We ran r2SCAN on BaCoSn3 (I4mm) and found that its shear modulus G is 34.0 GPa, its E is 84.6 GPa, its ν is 0.25, its density ρ is 7.21 g/cm3, its bulk modulus under hydrostatic loading is 55.2 GPa and its universal anisotropic index is 0.08.

We ran r²SCAN+rVV10 shifted to the HSE06 gap on NaLi2AsI6 (R3) and found that its refractive index n (λ → ∞) is 2.42, its high-frequency dielectric constant is 5.84, its refractive index n (λ = 589 nm) is 2.67, its long-wavelength birefringence is 0.005, its birefringence at a wavelength of 589 nm is 0.014 and its Abbe number is 6.3.

We ran r²SCAN+U+rVV10 on CoWTeO6 (P21212) and found that its minimum tungsten–oxygen bond distance d_min is 1.73 Å, its minimum tellurium–oxygen bond distance d_min is 1.92 Å and its minimum cobalt–oxygen bond distance d_min is 2.07 Å.

We ran r2SCAN on SrNi2P2 (P4/nmm) and found that its R at λ = 450 nm is 30 %, its R at λ = 550 nm is 40 %, its R at λ = 633 nm is 53 % and its R at λ = 650 nm is 54 %.

We ran r2SCAN on HfTiAgAu (P4mm) and found that its minimum titanium–silver bond distance d_min is 2.79 Å and its minimum hafnium–gold bond distance d_min is 2.84 Å.

When Rb2U3Po6 (C2/m) is calculated with r²SCAN+rVV10, the 4p orbital population per Rb atom (occupied states) is 6.0, the occupied Rb 4p band centre relative to E_F is -11.98 eV, the 6d orbital population per U atom (occupied states) is 2.2, the occupied U 6d band centre relative to E_F is -2.98 eV, the 5f orbital population per U atom (occupied states) is 3.0 and the occupied U 5f band centre relative to E_F is -0.63 eV.

When Y3AsS6 (Cmc21) is calculated with r2SCAN, the electron density-of-states effective mass is 4.4 m0, the effective conduction band density of states (300 K) is 2.3e+20 per cm³, the energy offset of the second conduction band from the first is 0.00 eV, the effective hole mass is 1.2 m0, the hole density-of-states effective mass is 2.3 m0 and the N_v at 300 K is 8.8e+19 per cm³.

We ran r2SCAN on La3Ir4P4 (Immm) and found that its 3p orbital population per P atom (occupied states) is 3.5 and its occupied P 3p band centre relative to E_F is -4.72 eV.